First-principles data

rubidium niobate (RbNbO3) (space group P4mm, tetragonal) | G0W0@r2SCAN (with r2SCAN's spin-orbit coupling added) | calculated least direct gap by G0W0 with spin-orbit coupling: 4.43 eV | calculated excess of the least direct gap over the band gap by G0W0 with spin-orbit coupling: 1.00 eV
cristobalite-type boron phosphate | G0W0@r2SCAN | calculated least direct gap by G0W0 with spin-orbit coupling: 11.40 eV | calculated excess of the least direct gap over the band gap by G0W0 with spin-orbit coupling: 0.17 eV
scandium aluminate perovskite | G0W0@r2SCAN | calculated least direct gap by G0W0 with spin-orbit coupling: 7.85 eV | calculated excess of the least direct gap over the band gap by G0W0 with spin-orbit coupling: 0.15 eV
Sr2Sb2O7 (space group Imma) | G0W0@r2SCAN (with r2SCAN's spin-orbit coupling added) | calculated least direct gap by G0W0 with spin-orbit coupling: 4.36 eV | calculated excess of the least direct gap over the band gap by G0W0 with spin-orbit coupling: 0.31 eV
O6 Si2 Zr1 (space group C2/c, monoclinic) | G0W0@r2SCAN (with r2SCAN's spin-orbit coupling added) | calculated least direct gap by G0W0 with spin-orbit coupling: 8.43 eV | calculated excess of the least direct gap over the band gap by G0W0 with spin-orbit coupling: 0.14 eV
Bi4O7 (space group P-1) | G0W0@r2SCAN (with r2SCAN's spin-orbit coupling added) | calculated least direct gap by G0W0 with spin-orbit coupling: 2.50 eV | calculated excess of the least direct gap over the band gap by G0W0 with spin-orbit coupling: 0.15 eV
Al1 In1 N2 (space group Pna21, orthorhombic) | G0W0@r2SCAN (with r2SCAN's spin-orbit coupling added) | calculated least direct gap by G0W0 with spin-orbit coupling: 3.07 eV | calculated excess of the least direct gap over the band gap by G0W0 with spin-orbit coupling: 0.00 eV
Al3 N4 Sc1 (space group Amm2, orthorhombic) | G0W0@r2SCAN | calculated least direct gap by G0W0 with spin-orbit coupling: 5.00 eV | calculated excess of the least direct gap over the band gap by G0W0 with spin-orbit coupling: 0.40 eV
Bi6MoO12 (space group R-3) | G0W0@r2SCAN (with r2SCAN's spin-orbit coupling added) | calculated least direct gap by G0W0 with spin-orbit coupling: 2.93 eV | calculated excess of the least direct gap over the band gap by G0W0 with spin-orbit coupling: 0.36 eV
Sc2SnTe4 (space group C2/m) | G0W0@r2SCAN (with r2SCAN's spin-orbit coupling added) | calculated least direct gap by G0W0 with spin-orbit coupling: 1.54 eV | calculated excess of the least direct gap over the band gap by G0W0 with spin-orbit coupling: 0.09 eV
Zn2GeSe4 (space group I-42m) | G0W0@r2SCAN (with r2SCAN's spin-orbit coupling added) | calculated least direct gap by G0W0 with spin-orbit coupling: 2.75 eV | calculated excess of the least direct gap over the band gap by G0W0 with spin-orbit coupling: 0.00 eV
Mg2 P2 Sr1 (space group P-3m1, trigonal) | G0W0@r2SCAN (with r2SCAN's spin-orbit coupling added) | calculated least direct gap by G0W0 with spin-orbit coupling: 3.41 eV | calculated excess of the least direct gap over the band gap by G0W0 with spin-orbit coupling: 0.85 eV
aluminum antimonide (AlSb) | G0W0@r2SCAN (with r2SCAN's spin-orbit coupling added) | calculated least direct gap by G0W0 with spin-orbit coupling: 2.25 eV | calculated excess of the least direct gap over the band gap by G0W0 with spin-orbit coupling: 0.45 eV
cubic antiperovskite Ca3BiN | G0W0@r2SCAN (with r2SCAN's spin-orbit coupling added) | calculated least direct gap by G0W0 with spin-orbit coupling: 1.07 eV | calculated excess of the least direct gap over the band gap by G0W0 with spin-orbit coupling: 0.00 eV
AcGaO3 (space group Pm-3m) | G0W0@r2SCAN (with r2SCAN's spin-orbit coupling added) | calculated least direct gap by G0W0 with spin-orbit coupling: 5.57 eV | calculated excess of the least direct gap over the band gap by G0W0 with spin-orbit coupling: 0.00 eV
Ga2 Se2 Te1 (space group Cc, monoclinic) | G0W0@r2SCAN (with r2SCAN's spin-orbit coupling added) | calculated least direct gap by G0W0 with spin-orbit coupling: 1.53 eV | calculated excess of the least direct gap over the band gap by G0W0 with spin-orbit coupling: 0.00 eV